DFT results

When rhombohedral GeSn₈C (R3m) (at 1.5 GPa) is calculated with DFT-r2SCAN, the electronic DOS in a window of about ±0.2 eV centered on the Fermi energy is 0.204 states/eV per atom.
When tetragonal MgCo₂Cd (P4/mmm) is calculated with DFT-PBEsol (remark: not the ground state), the electronic DOS in a window of about ±0.2 eV centered on the Fermi energy is 1.523 states/eV per atom, the Fermi-surface average of v_F is 1.893 10⁵ m/s, the spin polarisation near the Fermi level is -80.36 %, the VRH shear modulus G is 40.72 GPa, the Young's modulus E in the Hill approximation is 109.3 GPa and the elastic tensor component C11 is 145.6 GPa.
We ran DFT-r2SCAN on B2 RhAl (Pm-3m) (+1.5% biaxial strain in the (001) plane) and found that its electronic DOS in a window of about ±0.2 eV centered on the Fermi energy is 0.323 states/eV per atom, its Fermi-surface average of v_F is 5.117 10⁵ m/s, its elastic strain energy is 6.811 meV/atom and its mean in-plane stress σ_∥ (positive = tensile) is 5.654 GPa.
When ZrRuCo4 (F-43m) (+2% biaxial strain in the (001) plane, other dimensions held) is calculated with DFT-PBEsol, the electronic DOS in a window of about ±0.2 eV centered on the Fermi energy is 1.145 states/eV per atom, the spin polarisation near the Fermi level is -59.75 %, the largest on-site spin moment is 1.489 μ_B and the mean in-plane stress σ_∥ (positive = tensile) is 9.036 GPa.
When YCuO3 (R-3c) (-0.8% biaxial strain in the (0001) plane) is calculated with DFT-PBEsol, the electronic DOS in a window of about ±0.2 eV centered on the Fermi energy is 0.234 states/eV per atom, the elastic strain energy is 1.651 meV/atom and the mean in-plane stress σ_∥ (positive = tensile) is -2.744 GPa.
When cubic Al₄As₃N (Pm3̄m) (on the lattice of Ga4As3N) is calculated with LAK (remark: doubtful), the electronic DOS in a window of about ±0.2 eV centered on the Fermi energy is 0.350 states/eV per atom.
We ran TM on tetragonal AgPtCuAl₅ (P4mm) (+1.5% uniaxial strain along [001], other dimensions held) and found that its electronic DOS in a window of about ±0.2 eV centered on the Fermi energy is 0.301 states/eV per atom.
We ran DFT-HSE06 on ZrTaNb6 (Amm2) and found that its electronic DOS in a window of about ±0.2 eV centered on the Fermi energy is 1.102 states/eV per atom.
When cubic YNiAu₄ (F4̄3m) is calculated with DFT-r2SCAN, the electronic DOS in a window of about ±0.2 eV centered on the Fermi energy is 0.653 states/eV per atom.
We ran DFT-HSE06 on Ag3Sn (Fm-3m) and found that its electronic DOS in a window of about ±0.2 eV centered on the Fermi energy is 0.183 states/eV per atom and its Fermi-surface average of v_F is 14.75 10⁵ m/s.
We ran r²SCAN+rVV10 on orthorhombic Sn₃CuO₄ (Amm2) and found that its electronic DOS in a window of about ±0.2 eV centered on the Fermi energy is 0.219 states/eV per atom.
When AlSb (Cm) is calculated with DFT-PBEsol (remark: doubtful), the electronic DOS in a window of about ±0.2 eV centered on the Fermi energy is 0.312 states/eV per atom.